First-principles data

crystal & symmetry & system & method & remark & result \\
\hline
Ta2C (tantalum hemicarbide) & No. 164 & interstitial Mo (Mo_i) diffusion & optB86b-vdW on r2SCAN geometries & not checked against measurements & in-plane migration barrier, (001) plane 2.72 eV; upper-bound activation energy for migration in three dimensions 3.33 eV; E_sol of Mo at the highest saddle point (μ_Mo = E_bulk) 9.92 eV \\
TaN & P-6m2 & Ni migration by the interstitial mechanism & DFT-r2SCAN & not checked against measurements & in-plane migration barrier, (001) plane 4.36 eV; upper-bound activation energy for migration in three dimensions 4.58 eV; E_sol of Ni at the highest saddle point (μ_Ni = E_bulk) 10.98 eV \\
diffusion of the interstitial H along the Σ3 (111)[1-10] symmetric tilt grain boundary in CsCl-type NiAl & - & - & DFT-r2SCAN & not checked against measurements & barrier height for diffusive migration along [1-10] 0.84 eV; barrier height for diffusive migration along [11-2] 0.84 eV; lowest-direction migration energy relative to bulk 0.29 eV; migration barrier in the easiest direction minus the bulk's, plus the segregation energy -0.38 eV \\
the Hf adatom on Al-terminated D022 Al3Hf(101) & - & ideal cut, lowest-energy termination & RPBE & the same calculation in r2SCAN missed its lab check on pure metals' adatoms; its lowest form is Hf on Al's site plus Al adatom; a lower path may exist & Em (⊥ [010]) 1.30 eV; Ea of diffusion ⊥ [010], formation energy included, stoichiometric crystal at 300 °C 2.64 eV; transition state energy ETS across [010] with the unreconstructed defect as the energy zero 0.81 eV \\
theta-alumina & - & interstitial Ge (Ge_i) diffusion, path: the lowest for long-range travel along one line, charge 0 & DFT-HSE06 & not checked against measurements & migration barrier Em 0.41 eV; activation volume for migration (positive when the barrier increases with pressure) -1.2 Å^3; dE_m/dε for in-plane biaxial strain, (001) plane (ε > 0 in tension) -19 meV/%; strain sensitivity of the diffusion (migration) barrier, ∂Em/∂ε, uniaxial stress along [100], tension positive -37 meV/% \\
4H-SiC & P63mc & Ta migration by the interstitial mechanism, path: the lowest for long-range travel within one plane, charge 0 & DFT-r2SCAN & not checked against measurements & migration barrier Em 1.98 eV \\
diffusion of the Cu vacancy along the coincidence interface of Al-terminated θ-CuAl2(001) with TiN(001) & - & matched at 1:4 surface cells, rotated by 0°, TiN strained by 0.3% and 0.3% & RPBE & the same calculation in r2SCAN missed its lab check; an idealized interface & barrier height for diffusive migration along [010] 0.97 eV; barrier height for diffusive migration along [-100] 0.97 eV; lowest-direction migration energy relative to bulk 0.31 eV; migration barrier in the easiest direction minus the bulk's, plus the segregation energy 0.39 eV \\
surface V_Si on OsSi(110) (CsCl prototype, Os/Si termination) & - & bulk-truncated surface & DFT-PBEsol & the same calculation in r2SCAN missed its lab check on pure metals' adatoms; this ideal face wouldn't be stable in equilibrium & Em∥, migration barrier in the [001] direction 0.53 eV; E_f + Em, diffusion ∥ [001], stoichiometric, 300 °C 3.18 eV; Em (⊥ [001]) 1.76 eV; Ea of diffusion ⊥ [001], formation energy included, stoichiometric crystal at 300 °C 4.42 eV \\
TaSi2 (tantalum disilicide) & No. 180 & Ta vacancy migration, self-diffusion & DFT-r2SCAN & not checked against measurements; activation energies built on it missed their lab check & migration barrier in all three dimensions 5.69 eV \\
diffusion of the interstitial H along the Σ3 (112)[1-10] symmetric tilt grain boundary in CsCl-type RhAl & - & - & DFT-PBEsol & not checked against measurements & barrier height for diffusive migration along [1-10] 0.85 eV; barrier height for diffusive migration along [11-1] 0.95 eV; lowest-direction migration energy relative to bulk 0.49 eV; migration barrier in the easiest direction minus the bulk's, plus the segregation energy -0.48 eV \\
Si2N2O (disilicon dinitride oxide) & No. 36 & interstitial Sn (Sn_i) diffusion, path: the lowest for long-range travel along one line, charge +2 & DFT-HSE06 & not checked against measurements & migration barrier Em 0.96 eV; activation volume for migration (positive when the barrier increases with pressure) 1.8 Å^3; dE_m/dε for in-plane biaxial strain, (001) plane (ε > 0 in tension) -29 meV/%; strain sensitivity of the diffusion (migration) barrier, ∂Em/∂ε, uniaxial stress along [100], tension positive 24 meV/% \\
TiSi2 (titanium disilicide) & No. 70 & interstitial Pt (Pt_i) diffusion, cell setting with a < b < c & PBEsol on r2SCAN geometries & not checked against measurements & migration barrier in all three dimensions 1.17 eV; E_sol of Pt at the highest saddle point (μ_Pt = E_bulk) 2.93 eV \\